DFT results

(101) surface of α-cristobalite SiO₂ with 4.9 Q³ silanols/nm², band of the symmetric Mo-Cl stretch of Cl bonded to Mo (one mode per cell) at the reacting site before the step O-MoCl4* + AlMe3 → O-MoMeCl3* + AlMe2Cl (earlier: MoCl5 binds at O-H and loses Cl as HCl), simulation cell of 1.6 nm²; DFT-PBEsol (remark: such values missed their lab check in r2SCAN+rVV10); harmonic vibrational frequency: 404 1/cm